Relaxed structures from a DFT study of Mn substituting for Sc at the coincidence interface of Al3Sc(111) with Ta-terminated WC-type TaN(0001)

They can include metastable forms and reference structures, such as a clean host or a free molecule. Learned potentials proposed many of the starting structures, and made any amorphous part.

A slab (Al54MnN36Sc17Ta48, net moment 2.7 μB), relaxed in r2SCAN with the first 36 atoms held:
156
Lattice="8.6688 5.0049 0 -8.6688 5.0049 0 0 0 36.1" pbc="T T F"
N -0.005 0.007 13.74
N -4.333 2.506 13.737
N -1.443 2.498 13.74
N 1.446 2.506 13.737
N -5.771 5.012 13.74
N -2.895 5.012 13.74
N 0.008 5.012 13.74
N 2.885 5.012 13.74
N 5.788 5.012 13.74
N -4.333 7.503 13.74
N -1.443 7.511 13.737
N 1.446 7.503 13.74
Ta -1.443 0.837 15.244
Ta 1.446 0.835 15.197
Ta -5.78 3.341 15.197
Ta -2.886 3.341 15.197
Ta -0.001 3.341 15.197
Ta 2.894 3.341 15.197
Ta 5.779 3.341 15.197
Ta -4.333 5.842 15.244
Ta -1.443 5.84 15.197
Ta 1.447 5.842 15.244
Ta 4.336 5.84 15.197
Ta 0.004 8.346 15.197
Al -1.443 2.571 17.52
Al 4.336 2.571 17.52
Al -8.611 4.976 17.52
Al -5.834 4.976 17.52
Al -2.831 4.976 17.52
Al -0.055 4.976 17.52
Al 2.948 4.976 17.52
Al 5.724 4.976 17.52
Al 1.446 7.576 17.52
Sc -4.333 2.506 17.713
Sc 1.446 2.506 17.713
Sc -1.443 7.511 17.713
Mn 0 1.673 4.31
Ta -5.775 3.342 6.494
Ta -2.89 3.341 6.485
Ta 2.893 3.342 6.486
Ta 5.777 3.341 6.494
Ta 0.001 3.362 6.511
Ta -7.206 5.833 6.51
Ta -4.334 5.839 6.494
Ta -1.44 5.845 6.494
Ta 1.443 5.845 6.494
Ta 4.336 5.839 6.494
Ta 7.208 5.832 6.511
Ta 0.001 8.342 6.485
N -4.335 2.508 7.965
N -1.45 2.51 7.971
N 1.453 2.51 7.971
N 4.338 2.508 7.965
N -5.767 5.003 7.974
N -2.891 5.01 7.965
N 0.001 5.021 7.974
N 2.893 5.01 7.965
N 5.77 5.002 7.974
N -1.443 7.508 7.965
N 1.446 7.508 7.965
N 0.001 10.005 7.971
Ta -1.443 0.838 9.399
Ta 1.446 0.838 9.399
Ta -5.778 3.34 9.396
Ta -2.889 3.341 9.395
Ta 0.001 3.34 9.399
Ta 2.891 3.341 9.395
Ta 5.781 3.34 9.397
Ta -4.333 5.843 9.397
Ta -1.444 5.843 9.396
Ta 1.447 5.843 9.397
Ta 4.335 5.843 9.396
Ta 0.001 8.345 9.395
N -4.333 2.506 10.85
N -1.443 7.511 10.85
N 0 0.004 10.851
N -1.444 2.505 10.851
N 1.446 2.506 10.851
N 4.336 2.505 10.85
N -5.777 5.009 10.852
N -2.889 5.009 10.85
N 0.002 5.009 10.852
N 2.89 5.009 10.85
N 5.781 5.009 10.852
N 1.446 7.51 10.85
Ta -1.443 0.838 12.307
Ta 1.446 0.838 12.302
Ta -5.778 3.34 12.301
Ta -2.889 3.34 12.301
Ta 0.001 3.34 12.302
Ta 2.891 3.34 12.301
Ta 5.781 3.34 12.301
Ta -4.333 5.843 12.307
Ta -1.444 5.843 12.301
Ta 1.446 5.842 12.307
Ta 4.336 5.843 12.301
Ta 0.001 8.345 12.301
Sc -1.444 0.837 19.963
Al -5.796 3.351 20.003
Al -2.87 3.352 20.003
Al -0.017 3.351 20.004
Al 2.91 3.352 20.001
Al 5.763 3.351 20.003
Al -7.223 5.819 20
Sc -4.333 5.843 19.962
Al -1.444 5.819 20.002
Sc 1.447 5.842 19.962
Al 4.336 5.819 20
Al 0.019 8.357 20.002
Al -2.888 1.673 22.37
Al -0.004 1.672 22.372
Al 2.892 1.672 22.369
Sc -7.224 4.176 22.351
Al -4.334 4.18 22.37
Sc -1.445 4.176 22.358
Al 1.444 4.18 22.371
Sc 4.334 4.176 22.352
Al 7.224 4.18 22.368
Al -2.891 6.676 22.371
Al 0.002 6.677 22.37
Al 2.886 6.678 22.369
Al 0.001 0.011 24.722
Sc -4.331 2.514 24.748
Al -1.447 2.514 24.738
Sc 1.438 2.514 24.747
Al 4.337 2.509 24.723
Al -5.777 5.009 24.721
Al -2.887 5.01 24.737
Al -0.004 5.01 24.737
Al 2.886 5.008 24.724
Al 5.776 5.016 24.723
Al 1.439 7.515 24.722
Sc -1.447 7.508 24.75
Al 1.435 0.877 27.117
Al -5.755 3.339 27.119
Al 2.855 3.337 27.122
Sc 7.22 5.834 27.052
Sc -4.351 5.857 27.051
Sc 1.453 5.858 27.052
Al 4.336 5.881 27.119
Al -2.873 8.333 27.121
Al -0.026 8.332 27.12
Al -2.869 3.36 27.238
Al -0.028 3.361 27.233
Al -1.448 5.822 27.238
Sc -7.231 4.188 29.41
Sc 4.327 4.187 29.413
Al 0.081 1.692 29.474
Al -4.378 4.109 29.476
Al 1.474 4.109 29.477
Al 5.685 6.692 29.479
Al -2.851 6.759 29.482
Al -0.05 6.76 29.479
Al 2.89 1.681 29.586
Al 7.218 4.195 29.585
Al 2.875 6.687 29.588
